Computed values

compound, space group, system, method, remark, result, experiment
tetragonal SnSi₂Ge₃, I-4m2, "(100)-oriented surface, 8.2 Å film, hydrogen-capped", DFT-LDA, doubtful: it includes the strain energy of another functional's geometry, γ (relative to bulk and molecular H₂) 0.102 J m-2, -
hexagonal Mg₂Zn, P-62m, "(10-10)-oriented surface, 13.9 Å film", GGA-PBE, -, surface formation energy 0.68 J m-2, -
beta-lithium aluminide, Fd-3m, "substitutional In impurity at the Li site, 1 in 16", DFT-LDA, doubtful: it includes the strain energy of another functional's geometry, energy of substitution 1.22 eV, -
In3PAsSb, Imm2, -, HSE06 hybrid DFT, -, computed Eg^dir 0.432 eV, -
Ca2CuO3, Immm, "(010) surface, 3.8 Å film", GGA-PBEsol, -, average nearest-neighbour interatomic distance 2.013 Å; separation of the film's two opposite outermost atomic planes 2.455 Å; minimum interatomic distance 1.865 Å, -
ZB gallium arsenide, -, "(110)-oriented surface, 12.2 Å film", SCAN, -, conduction band minimum below the vacuum level 4.02 eV, "electron affinity = 4.07 eV (single crystal, (110) face, photoelectric threshold minus gap)"
monoclinic PdPtGeSi, Pm, -, GGA-PBE, -, density of states within about 0.4 eV of the Fermi energy 0.287 states/eV per atom; enthalpy of mixing ΔH_mix from the Pmc21 end members Pt₂GeSi and Pd₂GeSi -10.88 meV atom⁻¹, -
rhombohedral CdZnO₂, R3m, "substitutional F impurity at the O site (next to 3 Cd and 1 Zn), 1 in 14", r2SCAN meta-GGA, -, lattice parameter a 3.373 Å; lattice constant c 17.24 Å; average distance from the impurity site to the 4 nearest atoms 2.259 Å; ΔV/V (per-atom volumes) 0.856 %, -
palladium, -, "film with its surfaces parallel to the (111) planes, about 13 Å thick, with Pt for the outermost Pd", GGA-PBEsol, -, density of states within about 0.2 eV of the Fermi energy 2.155 states/eV per atom, -
trigonal Ge₇Si, P3m1, "substitutional Mn impurity at the Si site, 1 in 4", PW91, doubtful: it includes the strain energy of another functional's geometry, energy of substitution 1.36 eV, -
triclinic Si₂GeN₄, P1, "neutral missing Si atom (site 8 of 8), 28-atom cell, from the pure elements", r2SCAN+rVV10, doubtful: it includes the strain energy of another functional's geometry, energy of formation 11.77 eV, -
monoclinic B₃AlP₂As₂, Cm, "(010)-oriented surface, 8.5 Å film", GGA-PBE, doubtful: it includes the strain energy of another functional's geometry, surface formation energy 0.84 J m-2, -